HSE06-D3(BJ)//r2SCAN+rVV10 run on Si(111) with a single hydrogen atom chemisorbed on each first-layer silicon atom, etch step (*Si)Ge(OH)3 + HCl(g) → *SiH + GeCl(OH)3(g) (HCl breaking the last Ge-Si back bond), periodic slab with a lateral area of 1.15 nm² (remark: its k-points omit Γ, so the gap may be too wide) finished: lowest unoccupied energy level of the slab relative to vacuum after the reaction step and removal of any gaseous product = -3.42 eV
HSE06-D3(BJ)//r2SCAN+rVV10 run on amorphous SiO2 with 4.1 OH per nm², reaction O-H* + SiH3Me → O-SiH2Me* + H2 (first ligand exchange), 1.45 nm² cell (remark: one patch of a glass that a learned potential made) finished: slab LUMO energy relative to vacuum after the reaction step (any gaseous product removed) = -1.61 eV
HSE06-D3(BJ)//r2SCAN+rVV10 run on AlN(10-10), with one NH2 on each top Al and one H on each top N, reaction N-AlMe2* + NH2 → N-AlMe(CH2)* + NH3 (hydrogen abstraction by a radical; following N-H* + AlMe3 → N-AlMe2* + CH4; the grafted Al is bonded to one N and one NH2 of the surface), 0.93 nm² cell finished: slab LUMO energy relative to vacuum after the reaction step (any gaseous product removed) = -2.21 eV
HSE06-D3(BJ)//r2SCAN+rVV10 run on 4H-SiC(0001) passivated with hydrogen except at the sites involved, reaction CH3* + H* → CH2* + H2(g) (elimination from an adsorbed fragment; the group's H leaves with the other site's H, and its C atom bonds to that site) at two neighbouring top atoms (Si-CH3 and Si-H), periodic cell with a 0.98 nm² cross section (remark: its k-points omit Γ, so the gap may be too wide) finished: slab LUMO energy relative to vacuum after the reaction step (any gaseous product removed) = -2.65 eV